Computed values

Mn adatom on a free-standing 1T-HfS2 monolayer containing a single top-layer S vacancy, adsorption geometry, approach from the underside
functional: r2SCAN+rVV10
QTAIM charge of Mn: 0.52 e
nearest-neighbour Mn–S distance: 2.23 Å
nearest-neighbour Mn–Hf distance: 2.81 Å

Hf0.5Zr0.5O2, antipolar o-phase (Pbca), Y on 6.25% of cation sites, 1.56% of O sites vacant for charge compensation and another 3.12% of O sites vacant without compensation, relaxed lattice parameters and positions (zero stress), one Hf15Zr15Y2O61 SQS, no configurational averaging
functional: r2SCAN+rVV10
volume/cation: 33.50 Å³

Si-terminated fluorite CoSi2(100) with one adsorbed F atom per cell, 113 Å² surface cell
functional: PBEsol + Boltzmann transport
remark: the same calculation in r2SCAN missed its lab check on pure metals; the bare face reconstructs in this cell
diffuse scattering fraction 1 - p (0 for specular scattering): 0.662
thickness-normalised excess resistivity Δρ·d for one surface of a thick film: 10.94 μΩ cm nm
defect cross-section for diffuse scattering: 3.0 Å²
defect-induced increase in the resistivity-thickness product, scaled to a defect density of 1 nm⁻²: 0.49 μΩ cm nm

amorphous Ga-Zn oxide (Ga:Zn = 5:1), Ga atom (with a share of the trapped electrons; neighbours O at 1.95, 1.97, 1.99 and 2.17 Å; nearest metal Ga at 2.48 Å; 2.61 Å from the defect) at interstitial H (charge -1; as a hydroxyl; nearest metals Ga at 2.3 Å, Zn at 2.4 Å, Ga at 2.5 Å, Ga at 2.6 Å and Ga at 2.7 Å)
functional: LAK ΔSCF on r2SCAN geometries
remark: not checked against measurements; a learned potential made the glass; metals trap two of the electrons, and in HSE06 such forms are almost never as stable as charge +1; includes a lasting rearrangement of the glass; without the cell's charged background, about 0.2 eV higher per unit of positive charge
ΔEB(Ga 2p) with respect to the pristine-film Ga average: 0.08 eV

hydroxylated SiO2(101) in the α-cristobalite phase with 4.9 single (Q³) silanol sites per nm², reaction O-H* + MoOCl4 → O-MoCl4(OH)*, slab cell with a surface area of 1.63 nm²
functional: r2SCAN+rVV10
H–O separation at the saddle point for the bond that forms: 1.30 Å
Mo–O separation at the saddle point for the bond that forms: 1.90 Å
dTS(O–H) of the bond cleaved in the reaction: 1.13 Å
lower bound on the saddle-point imaginary frequency: 387 cm⁻¹

amorphous Ta2O5 with 4.7 OH/nm², reaction O-H* + Ru(tmm)(CO)3 → O-Ru(CO)3(tmm·H)* (Ru(tmm)(CO)3 = tricarbonyl(trimethylenemethane)ruthenium) at a full inhibitor layer of aniline (bound by aniline + OH* → C6H6N* + H2O; 3.9 per nm²), less one molecule per cell,, 1.27 nm² slab cell, gas phase at 10 Pa
functional: transition-state theory on r2SCAN+rVV10
remark: not checked against measurements; one patch of a glass that a learned potential made; the slab has a lower form; with estimated vibrations
kB T² d ln k/dT for the reaction from the adsorbed state at 250 °C: 1.15 eV
log10 of the prefactor of the reaction from the adsorbed state in s⁻¹ at 250 °C: 12.3
common logarithm of the forward reaction rate coefficient (per second, from the adsorbed state) at 250 °C: 1.2
log10 of the reverse rate constant in s⁻¹ at 250 °C: 2.1
log10 of the forward turnover frequency in s⁻¹ at 250 °C, neglecting the reverse reaction: -7.2

a-InGaZnO4 at a low density of 5.24 g/cm³, quenched, defect-free, sample ID 3
functional: r2SCAN ΔSCF
remark: such values missed their lab check; a learned potential made the glass
mean O 1s − In 3d core-level binding energy difference minus that of crystalline In2O3: 0.26 eV
Δ[EB(O 1s) − EB(Ga 2p)] (mean binding energies, relative to crystalline β-Ga2O3): -0.20 eV
mean O 1s − Zn 2p core-level binding energy difference minus that of crystalline ZnO: -0.22 eV

polar orthorhombic (Pca21) Hf0.5Zr0.5O2 with Ge on 6.25% of the cation sites, stress-free, one quasi-random Hf15Zr15Ge2O64 cell, uniform polarization reversal with oxygen crossing the cation planes, through Pbcm
functional: r2SCAN+rVV10
remark: this method missed its lab check; real films switch at far lower fields
intrinsic Ec from the steepest slope of the path (forward): 17.8 MV/cm
intrinsic Ec from the steepest slope of the path (backward): 18.0 MV/cm

Ru(0001), with a quarter layer of O in hcp hollows (2×2), reaction RuCp2 → C10H9Ru* + H* (by C-H scission, on the surface's metal atoms; RuCp2 = bis(cyclopentadienyl)ruthenium), 1.01 nm² cell, gas at 10 Pa
functional: transition-state theory on optB88-vdW//r2SCAN+rVV10
remark: r2SCAN+rVV10 missed its lab check on sticking probabilities; assumes that the H is carried off
log10 of the net rate per site in s⁻¹ at 150 °C, ignoring competing reactions: 4.2
log10 of the net rate per site in s⁻¹ at 250 °C, ignoring competing reactions: 4.2
log10 of the net rate per site in s⁻¹ at 350 °C, ignoring competing reactions: 4.1
log10 of the net rate per site in s⁻¹ at 450 °C, ignoring competing reactions: 4.0

interstitial H near the interface of amorphous HfO2 on amorphous Al2O3, 1.9 Å into the amorphous Al2O3 from interface 2, bonded to 1 O at charge +1, bonded to 2 Hf at charge -1
functional: HISS
remark: one site in one model; the H stays a proton, with its electrons on the stack's own atoms; its depth differs with its charge; the same calculation in HSE06 missed its lab check
effective correlation energy U (negative for negative-U behavior), charge state 0: -2.24 eV

C2/m β-Ga2O3 with 4.17% La-for-Ga substitution (1.6×10²¹ dopants per cm³), periodic neutral impurity centers of C1h symmetry, 6 O in the first coordination shell, pristine r2SCAN lattice vectors, non-SOC calculation
functional: LAK on r2SCAN geometries
remark: not checked against measurements
ΔE_VBM (doped minus undoped, host cores aligned): -0.009 eV
unfolded spectral weight of the valence band maximum: 83 %
VBM weight on La: 0.6 %
conduction-band shift ΔEc relative to the undoped crystal, aligned at the host cores: 0.176 eV
band-unfolding weight of the CBM state: 90 %
lanthanum character of the conduction band edge: 0.4 %

gaseous RuEt⁻, triplet, anion of: ethylruthenium
functional: B2GP-PLYP-D3(BJ)//ωB97X-D3(BJ)
remark: the singlet is spin-contaminated, so the true gap is probably about twice this
electronic energy of the singlet state with respect to the triplet state: 0.38 eV

intralayer interstitial Zr in free-standing monolayer ZrSe2 (1T phase)
functional: rev-vdW-DF2
remark: depends on the cell's size; the same atoms are lower as another defect; not checked against measurements
binding energy of the free neutral atom to the sheet (positive if bound): 5.80 eV

solid Mo(C5H12N2S)(CO)5 (C5H12N2S has SMILES CN(C)C(=S)N(C)C), molecular crystal, sp. gr. P21/c, Z(primitive) = 4
functional: r2SCAN+rVV10//rev-vdW-DF2
remark: the same calculation in rev-vdW-DF2 missed its lab check on differences between like compounds
ΔE_sub (static, no vibrations): 140.2 kJ/mol
solid-to-gas enthalpy change at 298 K: 134.8 kJ/mol

pristine anatase TiO2(001), etch step CH3F(g) → CH3 (on 1 O) + F (on 1 Ti) (CH3F breaking its C-F bond), A = 1.28 nm² per surface cell
functional: r2SCAN+rVV10
remark: the saddle covers only a later part of the step
qTS(Ti) of the reacting atom (Bader): 2.33 e
qTS(O) of the reacting atom (Bader): -0.92 e
qTS(C) of the reacting atom (Bader): 0.19 e
qTS(F) of the reacting atom (Bader): -0.64 e

the gas-phase reaction NbF4 → NbF3 + F
functional: RPBE//PBE0-D3(BJ)
remark: not checked against measurements; a ground state's spin is unsure
reaction enthalpy at 298 K: 553.1 kJ/mol

O3 adsorbed on bare Ti(0001), coverage 0.84 per nm², reacted: split into 3 × O (on Ti), 2 O-O bonds opened
functional: vdW-DF2
remark: the same calculation in r2SCAN+rVV10 missed its lab check
reactive adsorption energy from the gas (negative if exothermic): -19.37 eV

SiCl adlayer on the Rh(111) surface, lateral cell area: 1.01 nm²
functional: optB88-vdW//rev-vdW-DF2
coverage-dependent average formation energy per adsorbate, θ = 7.9 nm⁻², relative to SiH4, HCl and H2 in the gas phase: -2.79 eV
coverage-dependent average formation energy per adsorbate, θ = 8.9 nm⁻², relative to SiH4, HCl and H2 in the gas phase: -2.62 eV
coverage-dependent average formation energy per adsorbate, θ = 9.9 nm⁻², relative to SiH4, HCl and H2 in the gas phase: -2.35 eV

F in bcc Mo (at the Σ3 (110) twist GB), interstitially segregated, 4.75 solute atoms per square nanometre
functional: r2SCAN
d_min(F-Mo): 2.13 Å
Bader charge qB of the F impurity: -0.83 e
extra boundary-normal displacement of the grains compared with the clean boundary (positive = expansion): 0.42 Å

an O vacancy in amorphous In-Ga-Zn oxide (In:Ga:Zn = 1:1:2), mean over sites
functional: HISS
remark: a learned potential made the glass; not checked against measurements
smallest single-jump barrier for the vacancy to move, charge +2: 0.74 eV

interstitial O near the interface of amorphous HfO2 on amorphous InGaZnO4, 3.9 Å into the amorphous HfO2 from interface 1, bonded to 3 Hf + 1 O at charge +2, bonded to 3 Hf at charge -2
functional: HISS
remark: one site in one model; includes a wider rearrangement of the stack; the defect moves or rebonds away from this site; not converged with the cell's size; its depth differs with its charge; the same calculation in HSE06 missed its lab check
effective correlation energy U (negative for negative-U behavior), charge state -1: -2.07 eV

SnCl3⁻ + Br dissociation channel of electron attachment to an isolated SnCl3Br molecule
functional: CCSD(T)//ωB97X-D3(BJ)
remark: not checked against measurements
thermochemical reaction threshold ΔE(0 K): -1.08 eV

tantalum(III) nitride in #187, WC-type phase, stretched in the [0001] direction under uniaxial stress conditions
functional: r2SCAN
remark: past the first instability in r2SCAN
true stress σ at a tensile strain of 17.5%: 96.5 GPa
true stress σ at a tensile strain of 20%: 103.9 GPa
true stress σ at a tensile strain of 22.5%: 110.1 GPa
true stress σ at a tensile strain of 25%: 114.9 GPa
true stress σ at a tensile strain of 27.5%: 118.4 GPa
true stress σ at a tensile strain of 30%: 120.5 GPa

Sc,Nb-codoped polar orthorhombic ZrO2 (Pca2₁) with 6.25% Sc and 6.25% Nb on the cation sites, unstressed, one Zr28Sc2Nb2O64 special quasi-random structure, single-domain, long axis labelled 1, positive 3 along the polarization relative to the fluorite parent phase
functional: r2SCAN
remark: not checked against measurements
elastic stiffness coefficient c44 (Voigt notation): 84 GPa
elastic stiffness coefficient c55 (Voigt notation): 80 GPa
elastic stiffness coefficient c66 (Voigt notation): 118 GPa

formation of SiF(CH3)3 and SiH3(OH) from Si(CH3)3(OSiH3) and HF in aqueous solution, undissociated solutes at 1 mol L⁻¹ in pure water, no explicit solvent molecules
functional: PBE0-D3(BJ)/SMD//B3LYP-D4
remark: checked against only a few measurements; the continuum hydrates HF too weakly
free energy of reaction ΔGr (T = 25 °C): -34.0 kJ/mol

cluster of 5 Ru atoms on Si(111) with each top Si atom bonded to one CH3, lowest total energy among the structures sampled, no cluster-surface reaction
functional: PBEsol
remark: the same calculation in r2SCAN+rVV10 missed its lab check; may include a change of the surface itself; an atom lies within the surface; includes the cost of raising sunken adatoms to the surface
Eb/n relative to isolated adatoms (positive = attractive): -1.95 eV
energy required to detach a single atom from the cluster onto the bare surface as an isolated adatom: -0.20 eV

bare MgO(100), reaction MoO2Cl2 → MoO2Cl* + Cl* (dissociative adsorption), 1.41 nm² cell
functional: r2SCAN+rVV10
remark: not checked against measurements
precursor-state adsorption energy before reaction (negative = bound): -1.83 eV

monoclinic zirconium(IV) oxide in #14, zirconium-site germanium complexed with oxygen-site nitrogen, charge state +3, 3-fold coordinated O site, C1 symmetry
functional: HSE06 at r2SCAN's lattice
average distance between the defect N atom and 2 neighboring O atoms: 1.403 Å

GaAs (F-43m) with Bi on 1.56% of the As sites (3.4×10²⁰ cm⁻³), periodic array of neutral dopants, at the undoped r2SCAN lattice
functional: r2SCAN
remark: not checked against measurements
theoretical bandgap variation arising from impurity-induced lattice strain alone: -0.044 eV

amorphous HfO2 with 6.7 OH groups/nm², C atom (bonded to 2 H, O and C) of intact adsorbed BuOH, 0.84 nm⁻² coverage
functional: HSE06 ΔSCF on r2SCAN+rVV10 geometries
remark: its lab check passed, but had no case like this; one small patch, and a learned potential made the glass
BE(C 1s) relative to E_vac of the surface prior to adsorption (single-line experimental calibration): 291.43 eV

nickel disilicide in #225, freestanding 0.38 nm (110) film, 2 ML, T = 300 K, I ∥ [001]
functional: r2SCAN
remark: not checked against measurements
ballistic Landauer conductance per unit width at μ − EF = -0.2 eV: 2.48 G₀/nm
ballistic Landauer conductance per unit width at μ − EF = -0.1 eV: 2.58 G₀/nm
ballistic Landauer conductance per unit width at μ − EF = +0.1 eV: 3.92 G₀/nm
ballistic Landauer conductance per unit width at μ − EF = +0.2 eV: 4.48 G₀/nm

Si(001)–SiO2 interface, O vacancy (charge 0; 0.5 Å into the amorphous SiO2 from the interface; nearest its centre are Si at 1.3 Å, Si at 1.4 Å and O at 2.4 Å) in a stack
functional: PBEsol on HSE06 geometries
remark: atoms' shifts narrowly missed their lab check; one small model of the interface
defect-induced initial-state Si 2p CLS of a single atom at 4.2 Å from the centre of the defect: 0.04 eV